DFT-PBEsol run on cubic Bi3In4As in P-43m, no. 215, wavelength: 532, thickness: 10 finished: spectral reflectance at 532 nm = 40 %, plasmonic FOM (−Re ε/Im ε) at 532 nm = 0.00, CIE 1976 lightness (L*) = 70, color coordinate a* = 2, b* = -2, CIELAB chroma = 3